{"compound": "SrMg₂Au₂Si₂", "space_group": "R3̄m, rhombohedral", "method": "DFT-HSE06", "heat of formation [eV atom⁻¹]": -0.51}
{"compound": "ZrMo₃V₂N₆", "space_group": "P3m1, trigonal", "method": "DFT-PBEsol", "heat of formation [eV atom⁻¹]": -0.97}
{"compound": "Cs2NiTe2", "space_group": "C2/m", "method": "DFT-r2SCAN", "remark": "doubtful: it includes the strain energy of another functional's geometry", "heat of formation [eV atom⁻¹]": -0.81}
{"compound": "In3Se2", "space_group": "R-3m", "method": "DFT (LDA)", "heat of formation [eV atom⁻¹]": -0.38}
{"compound": "Cu2HgSiSeTe3", "space_group": "Cm", "method": "DFT-r2SCAN", "heat of formation [eV atom⁻¹]": -0.19}
{"compound": "Ni₄InSn₂Sb", "space_group": "I4/mmm, tetragonal", "method": "GAM", "heat of formation [eV atom⁻¹]": 0.28}
{"compound": "HgZn2Te3", "space_group": "Imm2", "method": "SG4", "heat of formation [eV atom⁻¹]": -0.27}
{"compound": "Sr₅Ag", "space_group": "P4/mmm, tetragonal", "method": "vdW-DF3-opt2", "remark": "doubtful: it includes the strain energy of another functional's geometry", "heat of formation [eV atom⁻¹]": -0.09}
{"compound": "Ti₆CoAg", "space_group": "I4/mmm, tetragonal", "method": "r2SCAN-L", "remark": "doubtful: it includes the strain energy of another functional's geometry", "heat of formation [eV atom⁻¹]": 0.00}
{"compound": "Ga₇NP₆", "space_group": "R3m, rhombohedral", "method": "MACE-MPA-0 (machine-learned potential)", "heat of formation [eV atom⁻¹]": -0.35}
{"compound": "PbAg₂GeO₄", "space_group": "I222, orthorhombic", "method": "DFT (LDA)", "remark": "doubtful: it includes the strain energy of another functional's geometry", "heat of formation [eV atom⁻¹]": -1.05}
{"compound": "BaSbSe2F", "space_group": "P21/c", "method": "r2SCAN+D3(BJ)", "heat of formation [eV atom⁻¹]": -1.94}
{"compound": "LiHF₂", "space_group": "R3̄m, rhombohedral", "method": "SevenNet-0 (machine-learned potential)", "heat of formation [eV atom⁻¹]": -2.30, "experiment": "formation enthalpy = -225.22 kcal/mol (298 K)"}
{"compound": "HfNbSe4", "space_group": "P-3m1", "method": "DFT-r2SCAN", "remark": "doubtful: it includes the strain energy of another functional's geometry", "heat of formation [eV atom⁻¹]": -1.23}
{"compound": "GaNbO₄", "space_group": "C2/m, monoclinic", "method": "DFT-r2SCAN", "heat of formation [eV atom⁻¹]": -2.61}
{"compound": "Y₂Pt₃PdZn₂", "space_group": "P3m1, trigonal", "method": "r2SCAN+SOC", "heat of formation [eV atom⁻¹]": -0.98}
{"compound": "NbVO₄", "space_group": "Pmn2₁, orthorhombic", "method": "DFT-r2SCAN", "heat of formation [eV atom⁻¹]": -2.70}
{"compound": "Hg₃SnSeTe₃", "space_group": "R3m, rhombohedral", "method": "rSCAN", "remark": "doubtful: it includes the strain energy of another functional's geometry", "heat of formation [eV atom⁻¹]": -0.15}
{"compound": "Cu2SiTe3", "space_group": "Cc", "method": "DFT-PBEsol", "heat of formation [eV atom⁻¹]": -0.05}
{"compound": "ZrFe₂Sb", "space_group": "P6₃/mmc, hexagonal", "method": "PET-OMat-S (machine-learned potential)", "remark": "not the ground state", "heat of formation [eV atom⁻¹]": -0.19}
{"compound": "MoMnCoZn", "space_group": "F4̄3m, cubic", "method": "TM", "remark": "doubtful: it includes the strain energy of another functional's geometry", "heat of formation [eV atom⁻¹]": 0.05}
{"compound": "Pd₃TeS₃Se₂", "space_group": "P3m1, trigonal", "method": "rev-vdW-DF2", "heat of formation [eV atom⁻¹]": -0.31}
{"compound": "YScSe", "space_group": "P4/nmm", "method": "SG4", "heat of formation [eV atom⁻¹]": -1.14}
{"compound": "CsAgBr₂", "space_group": "P4/nmm, tetragonal", "method": "optB88-vdW", "heat of formation [eV atom⁻¹]": -1.35}